First-principles data

## bare Si(001) slab with the (2×1) reconstruction, gain peak (mostly the Sn-H stretch of SnH3 bonded to Si) in the infrared difference spectrum (after less before, reacting groups only, field normal to the surface, 20 cm-1 line width) of the step SnH4(g) → SnH3* + H* (at the two atoms of one dimer (bare Si and bare Si)), supercell cross-section 2.4 nm²
r2SCAN+rVV10 results
remark: the product may have lower forms
harmonic wavenumber: 1911 cm-1

## monoclinic HfO2 [P21/c], In on Hf's site next to N on O's site, charge +4, at a 3-fold site of O, C1 symmetry, local vibrational mode: the 3rd highest of 3
HSE06 at r2SCAN's lattice results
remark: its lab check passed, but had no case like this; the structure may be metastable in r2SCAN
harmonic wavenumber: 924 cm-1

## 4H-SiC, silicon-site boron, 4H polytype, charge -1, C3v symmetry, local vibrational mode: the highest of 3, mostly of atoms other than the defect's B, in a phonon gap
PBEsol at r2SCAN's lattice results
remark: its lab check passed, but had no case like this
harmonic wavenumber: 713 cm-1

## otherwise H-covered Ge(110), band of the bend of GeH bonded to three Ge (the higher in wavenumber of 2 such; one mode per cell) at the reacting site after the step GeH3* → GeH* + H2(g) (at two bonded surface atoms (Ge-GeH3 and Ge-H)), 1.4 nm² cell
r2SCAN+rVV10 results
remark: the product may have lower forms
harmonic wavenumber: 607 cm-1
ω_harm (D in place of H): 432 cm-1

## NH₂/NH-terminated β-Si₃N₄(0001) (6.0 NH₂ nm⁻², 6.0 NH nm⁻²), band of the antisymmetric Si-N stretch of NH bonded to two Si (one mode per cell) at the reacting site after the step N-H* + SiMe3Cl → N-SiMe2Cl* + CH4, supercell cross-section 1.5 nm²
PBEsol results
remark: such values missed their lab check in r2SCAN+rVV10; the product may have lower forms
harmonic wavenumber: 988 cm-1

## alpha-quartz SiO₂, boron in an interstitial position, charge +1, C1 symmetry, local vibrational mode: the 2nd highest of 3
PBEsol at r2SCAN's lattice results
remark: its lab check passed, but had no case like this; the structure may be metastable in r2SCAN
harmonic wavenumber: 1306 cm-1

## corundum (Al₂O₃), defect pair of aluminum-site magnesium and hydrogen in an interstitial position, charge +2, C1 symmetry, local vibrational mode: the 3rd highest of 3, a bend or wag of H across its bond to O
HSE06 at r2SCAN's lattice results
harmonic wavenumber: 1078 cm-1

## OH-terminated amorphous InGaZnO₄ (6.9 OH nm⁻²), band of the Ga-O stretch of OH bonded to Ga (the higher in wavenumber of 2 such; one mode per cell), supercell cross-section 1.2 nm²
PBEsol results
remark: such values missed their lab check in r2SCAN+rVV10; one small patch, and a learned potential made the glass
harmonic wavenumber: 669 cm-1

## clean (0001) surface of ruthenium, band of the skeletal bend at N bonded to two C and two Ru (mixed with the rock of CH3 bonded to N; symmetric Ru-N stretch of N bonded to two C and two Ru; the highest in wavenumber of 3 such; one mode per cell) at the reacting site before the step NMe2* + H* → HNMe2 (earlier: HNMe2 dissociates at a bond to H), supercell cross-section 1.0 nm²
r2SCAN+rVV10 results
remark: such values missed their lab check in r2SCAN+rVV10
harmonic wavenumber: 517 cm-1
ω_harm (D in place of H): 442 cm-1

## hydroxylated MgO(111), with 13.1 bridging OH per nm², gain peak (mostly the antisymmetric deformation of CH3 bonded to Si) in the infrared difference spectrum (after less before, reacting groups only, field normal to the surface, 20 cm-1 line width) of the step O-H* + SiMe3(NMe2) → O-SiMe3* + HNMe2, supercell cross-section 0.9 nm²
r2SCAN+rVV10 results
remark: such values missed their lab check in r2SCAN+rVV10; the product may have lower forms
harmonic wavenumber: 1485 cm-1

## wurtzite GaN [P63mc], B on Ga's site next to Mg on Ga's site, charge -1, C1 symmetry, local vibrational mode: the highest of 8
RPBE at r2SCAN's lattice results
harmonic wavenumber: 808 cm-1

## monoclinic ZrO₂, oxygen self-interstitial, charge +2, C1 symmetry, local vibrational mode: the only one
PBEsol at r2SCAN's lattice results
remark: its lab check passed, but had no case like this; may lie within the host's longitudinal optical band
harmonic wavenumber: 818 cm-1